formula & space group & case & functional & remark & result \\
\hline
the gas-phase ligand exchange VCl4 + Zn(C2H5)2 → V(C2H5)Cl3 + Zn(C2H5)Cl & - & - & ωB97X-D3(BJ) & - & Δ$_r$S(298 K, 1 bar) 7.6 J/(mol K); ΔZPVE from reactants to products 0.3 kJ mol⁻¹ \\
indium gallium oxide (amorphous, 2 In per 1 Ga) & - & In atom (with a share of the trapped electrons; neighbours O at 2.05, 2.13, 2.14 and 2.35 Å; nearest metal Ga at 3.27 Å; 1.92 Å from the defect) at an O vacancy (charge 0; the missing O was bonded to 2 In and 1 Ga; nearest metals In at 1.9 Å, In at 2.1 Å, Ga at 2.2 Å, In at 3.6 Å and In at 3.6 Å) & r2SCAN meta-GGA & not checked against measurements; a learned potential made the glass; it may ionize in a larger cell; with the core hole its sign may differ & In 1s binding energy shift without final-state effects, relative to the In average in the defect-free film 0.01 eV; initial-state contribution to the In 1s binding energy shift, referenced to the same atom with no defect present 0.41 eV \\
subsurface interstitial F under the Si-terminated C49-TiSi$_2$(021) surface & - & axes a < c < b, 1.2 F atoms/nm², most stable site 2.37 to 4.73 Å deep & rev-vdW-DF2 & the real surface would probably be partly covered by its own adatoms; metastable, as a structure with a displaced host atom lies lower & F z-coordinate relative to the top atoms of the clean slab (positive towards vacuum) -3.80 Å; d$_{min}$(F–Si) 1.72 Å; d$_{min}$(F–Ti) 2.06 Å; Bader charge of the fluorine atom -0.96 e \\
bare monoclinic ZrO2(001) & - & surface Zr atom (bonded to 4 O, and to O of the adsorbate; 0.8 Å below the adsorbate-free surface's top heavy atom) beside reacted EtOH (split into C2H5O (on Zr) and H (on O)), coverage 0.93 per nm² & PBEsol ΔSCF on r²SCAN+rVV10 geometries & its lab check passed, but had no case like this; the surface is metastable, as it has a lower form; its calibration, in a metal, may not carry over; other products may be lower; less sure for a transition metal in a compound & BE(Zr 3d5/2) relative to E$_{vac}$ of the surface prior to adsorption (single-line experimental calibration) 186.58 eV \\
zirconium disilicide (ZrSi$_2$) & Cmcm & phosphorus diffusing interstitially, P on the Si site with that atom kicked out in the ground state, along the fastest diffusion direction, [100], PH$_3$ and H$_2$ at 1 bar each, assuming a dilute solution and no compound formation & r²SCAN+rVV10 + harmonic transition-state theory on rescaled r²SCAN geometries and vibrations & not checked against measurements; one saddle of the network is mostly a move of host atoms, with an assumed prefactor; a lower path may have been missed & log10 P (permeability in atoms/m/s, T = 100 °C) -28.8; log10 P (permeability in atoms/m/s, T = 400 °C) -5.8; log10 P (permeability in atoms/m/s, T = 800 °C) 5.1 \\
amorphous Ga-Zn oxide (Ga:Zn = 2:1) & - & Zn atom (bonded to 4 O at 1.98 to 2.23 Å), defect-free, quenched sample 7 & r²SCAN with semicore states & such values missed their lab check; a learned potential made the glass & C_Q (e²qQ/h) of ⁶⁷Zn 23.4 MHz \\
the reactant complex of the gas-phase ligand exchange Rh(CH2CHCH2)(CO)2 + In(CH3)3 → Rh(CH3)(CO)2 + In(CH2CHCH2)(CH3)2 & - & singlet & PW6B95-D3(BJ)//ωB97X-D3(BJ) & not checked against measurements & relative enthalpy at 298 K (vs. separated reactants) -48.5 kJ mol⁻¹ \\
interstitial oxygen near the interface between amorphous Al$_2$O$_3$ and the underlying amorphous In$_3$GaZn$_2$O$_8$ & - & 2.3 Å into a-Al$_2$O$_3$ from interface 1, q = +2: 2 O neighbours, q = -2: 1 Al + 1 In + 1 Zn neighbours & HSE06 hybrid DFT & one site in one model; the defect moves or rebonds away from this site; its depth differs with its charge; this method missed its lab check & thermodynamic transition level ε(0/-2) relative to the valence band maximum of amorphous Al$_2$O$_3$ 1.72 eV; trap depth below the conduction band of amorphous Al$_2$O$_3$, 0/-2 transition 3.72 eV \\
a single Fe adatom on Rh(110) & - & - & GGA-PBEsol & - & energy change on exchange with a surface atom 0.138 eV \\
intact Hf–O bond close to the HfO$_2$/Ge(001) interface & - & 1.8 Å into the amorphous HfO2 from interface 1, the upper (001) face of Ge against HfO2, total charge 0, reaction: among the atoms of Hf-O + H2O, a step that breaks Ge-Ge, O-Hf, O-Hf, Hf-O and O-H and forms Ge-O, Hf-O, Hf-O and O-H & r2SCAN meta-GGA & one path at one site in one model; a more direct path may be much lower; an end point may not be fully relaxed; the path dips below its start; not checked against measurements & energy barrier from the initial state to the transition state 1.53 eV \\
antipolar orthorhombic ZrO$_2$ (Pbca) with 3.12% of the cations replaced by Al and 1.56% of the anions by H & - & no applied stress, one SQS realization with cell contents Zr$_{31}$AlO$_{63}$H & GGA-PBEsol & not checked against measurements & minimum pseudocubic lattice parameter 5.012 Å; median of the three pseudocubic lattice parameters 5.055 Å; max(a$_{pc}$, b$_{pc}$, c$_{pc}$) 5.232 Å \\
IrF$_6$* → IrF$_5$* + F* on Ir(211) already carrying 7.3 × 10¹⁴ NH/cm² & - & supercell area of 1.09 nm² & RPBE//rev-vdW-DF2 & the layer rearranges into a higher form than its reference, and a lower one may exist; the clean surface's value is doubtful & transition-state energy relative to that on the clean surface, both referenced to the gas phase 1.14 eV \\
zincblende Si$_{0.5}$Ge$_{0.5}$ & - & Hg$_{Si}$, an ordered alloy, charge 0, spin 1, about C3v symmetry, nucleus: Ge with 3 Si at 2.36 to 2.39 Å and 1 Hg at 2.59 Å, with the most spin, mean of 3 alike & r²SCAN on HSE06 geometries & the ground state is unsure & ∫(ρ↑ − ρ↓) dV over the atom's Voronoi cell 0.210 electrons \\
initially bare W(100), after adsorbing 10.0 F per nm² & - & reaction HF(g) → F(surface) + 1/2 H2(g), 0.80 nm² cell & r²SCAN+rVV10 & this method missed its lab check; r2SCAN+rVV10's magnetism here may be an artefact & coverage-averaged reaction energy, 0 → this coverage -1.95 eV \\
indium gallium oxide (amorphous, 1 In per 1 Ga) & - & Ga atom (neighbours O at 1.85, 1.91 and 1.93 Å; H at 1.57 Å; nearest metal Ga at 3.00 Å; 1.57 Å from the defect) at an O vacancy holding one H (charge +1; as H on metal; the missing O was bonded to 1 In and 2 Ga; nearest metals Ga at 1.9 Å, In at 2.3 Å, Ga at 2.8 Å, In at 3.5 Å and In at 3.6 Å) & HSE06 ΔSCF on r²SCAN geometries & not checked against measurements; a learned potential made the glass; without the cell's charged background, about 0.2 eV higher per unit of positive charge & ΔBE(Ga 2p) relative to the Ga mean in the defect-free film -0.28 eV \\
Si(110):H (1 H per top Si) + 4.8 HCl/nm² & - & recoil ejection of SiHCl2 from the surface, SiHCl$_2$ with 1 Si-Si bond to the surface given a translational kick straight out along the normal, its Si starting 1.91 Å under the highest atom, in a 1.25 nm² cell at 0 K & r²SCAN molecular dynamics & not checked against measurements & kinetic energy left in the outward centre-of-mass motion of SiHCl$_2$ once free of the surface, estimated for a recoil of 5.129 eV 0.02 eV; kinetic energy left in the outward centre-of-mass motion of SiHCl$_2$ once free of the surface, estimated for a recoil of 5.411 eV 0.23 eV \\
gas-phase dissociative electron attachment e⁻ + ScCl2(NHtBu) → ScCl2⁻ + NHtBu & - & - & r²SCAN-D4//ωB97X-D3(BJ) & not checked against measurements & minimum energy thermochemically required for the reaction at 0 K 2.68 eV \\
gaseous As(NH2)(NHtBu)2 & - & name: aminobis(tert-butylamino)arsine & binary-encounter-Bethe (BEB) theory on G0W0 levels//ωB97X-D3(BJ) & this method missed its lab check & maximum total electron-impact ionization cross section 35.9 Å² \\
trimolybdenum silicide (Mo$_3$Si) & Pm-3n & phosphorus diffusing interstitially & r²SCAN+rVV10 on rescaled r²SCAN geometries & not checked against measurements & activation barrier for 3D migration neglecting zero-point vibrational energy 0.15 eV; energy barrier to diffusion in 3D with zero-point vibrational energy from r2SCAN 0.12 eV \\
gallium zinc oxide (amorphous, 1 Ga per 5 Zn) & - & Zn atom (bonded to 4 O; 3.84 Å from the defect) at an O vacancy with one H 2.1 Å away (charge -1; as H on metal; the missing O was bonded to 1 Ga and 2 Zn; the metals nearest to the vacant site are Ga at 1.4 Å, Zn at 1.7 Å, Zn at 1.7 Å, Zn at 2.9 Å and Ga at 3.2 Å) & HSE06 on r²SCAN geometries & such values missed their lab check; a learned potential made the glass; metals trap two of the electrons, and in HSE06 such forms are almost never as stable as charge +1; the sign means little, as η is near 1 & C_Q (e²qQ/h) of ⁶⁷Zn 27.2 MHz \\
Al–EtCp bond cleavage in Al(N(CH$_3$)$_2$)(EtCp)*, giving Al(N(CH$_3$)$_2$)* and EtCp*, on Al/Ru-terminated RuAl(110) & - & - & RPBE//rev-vdW-DF2 & an adsorbate's ring lies on the surface, and has nearly left its metal; the barrier may be far too high, as the top wasn't joined to the reactant; no saddle, as the path falls straight to the products; the top lies below the separated reactants or products & barrier along the proposed path, relative to the adsorbed reactant -0.14 eV \\
orthorhombic (Pca2_1) HfO$_2$(001) ferroelectric capacitor with Pt(111) electrodes at zero bias & - & monodomain ferroelectric 8 cation layers thick, fcc Pt strained to be commensurate with it, sharp interfaces, zero of polarization at cubic fluorite & PBEsol on r²SCAN+rVV10 geometries & the same calculation in HSE06 missed its lab check; the electrode is strained by up to 6.2%; an electrode reconstructed & hole barrier Φ$_h$ at the interface with positive bound polarization charge 1.25 eV \\
gaseous ZrH(vinyl)3 & - & name: hydridotrivinylzirconium & binary-encounter-Bethe (BEB) theory on G0W0 levels//ωB97X-D3(BJ) & not checked against measurements & Maxwell-averaged electron ionisation rate coefficient ⟨σv⟩ at T$_e$ = 2 eV 9.1e-16 m³/s; Maxwell-averaged electron ionisation rate coefficient ⟨σv⟩ at T$_e$ = 3 eV 6.5e-15 m³/s; Maxwell-averaged electron ionisation rate coefficient ⟨σv⟩ at T$_e$ = 5 eV 3.7e-14 m³/s; Maxwell-averaged electron ionisation rate coefficient ⟨σv⟩ at T$_e$ = 10 eV 1.7e-13 m³/s \\
thermal ALD of Cu on Cu(111) from Cu(hfac)2, then O2, then NH3 & - & doses: 10 Pa for 2 s then 100 Pa for 10 s then 100 Pa for 10 s, with 5 s purges, hfac: hexafluoroacetylacetonate & a mean-field microkinetic model on optB88-vdW//rev-vdW-DF2 (worse than guessing on published processes) & this model missed its lab check; the precursor already loosens a ligand as it lands; the model has no sink for the precursor's carbon, so any that stays limits growth; no sign that the precursor is stable; saturation is unsure, as dense layers rebuild the surface; the window has gaps & ALD process window, max. temperature (50–400 °C scanned) 400 °C \\
transition state for the gas-phase protolysis reaction Sn(CH$_3$)$_3$(OH) + H$_2$O → Sn(CH$_3$)$_2$(OH)$_2$ + CH$_4$ & - & on the singlet surface & ωB97X-D3(BJ) & - & unsigned imaginary frequency ν$_i$ 1229 cm^-1; q$_{Hirshfeld}$ (first reactant fragment) 0.02 e \\
non-crystalline In–Ga–Zn oxide with [In]:[Ga]:[Zn] = 3:1:1 & - & O atom (bonded to 3 In and 1 Ga at 1.90 to 2.26 Å), quenched structure 6, no defects & LAK on r²SCAN geometries & such values missed their lab check; a learned potential made the glass & ¹⁷O QCC (C_Q) -1.42 MHz \\
isolated W adatom on Ta(110) with 25% Ge in the top layer & - & - & r²SCAN+rVV10 & probably depends on the cell's size; the clean slab's structure differs between functionals; the added element's arrangement is assumed & distance to the closest Ta atom at the transition state for the easiest surface hop 2.36 Å; adatom height at the transition state of the easiest hop, relative to the clean surface's outermost atom 1.79 Å; net Bader charge at the saddle point of the lowest-energy hopping path -0.49 e; adatom local spin magnetic moment, magnitude, by Hirshfeld analysis at the saddle of the minimum-barrier hop 0.50 μB \\
β-silicon nitride & P6$_3$/m & B$_{Si}$–Mg$_{Si}$, spin-1/2 center with charge -2, near-Cs symmetry & r²SCAN on HSE06 geometries & - & net unpaired spin on all boron atoms combined -0.01 electrons; net unpaired spin on all magnesium atoms combined 0.00 electrons; net unpaired spin on all nitrogen atoms combined 1.00 electrons; net unpaired spin on all silicon atoms combined 0.01 electrons \\
zincblende zinc sulfide & - & Au$_{Zn}$, μ$_{tot}$(q = +1) = 2 μB, μ$_{tot}$(q = 0) = 1 μB & r2SCAN meta-GGA & such barriers missed their lab check, and real ones can be far lower & classical hole capture barrier at charge 0 from the configuration coordinate diagram 0.01 eV \\
bare Ti(0001) & - & ordered monolayer of the amine C6H7N (R-NH2 → RNH2*, R = phenyl), 3.37 molecules per nm², 1 per cell & rev-vdW-DF2 & r2SCAN+rVV10's magnetism here may be an artefact; a ring has leant over, and binds through its carbons; without spin, though the layer may be magnetic & mean number of surface anchoring bonds 18 per molecule; mean d(C_mol–Ti_surf) 2.39 Å \\
bixbyite indium oxide & - & N$_{O}$–Zn$_{In}$, charge +2, spin 1, on the In site with 6 O at a mean 2.19 Å, about C1 symmetry, nucleus: In with 5 O at 2.09 to 2.19 Å, 3.4 Å from the atom with the most spin & PBEsol on HSE06 geometries & the isotropic part lacks core polarization & ¹¹⁵In isotropic hyperfine constant 11.9 MHz; ¹¹⁵In anisotropic HF coupling A$_{aniso}$ (A∥ = A$_{iso}$ + 2A_aniso) 3.37 MHz \\
aluminum (Al) & Fm-3m & interstitial B paired with interstitial N, 108-site cell, pair separation 4.38 Å, no common host neighbours, B with 6 and N with 4 Al neighbours & RPBE on rescaled r²SCAN geometries & not checked against measurements & binding energy (positive for attraction) -0.030 eV \\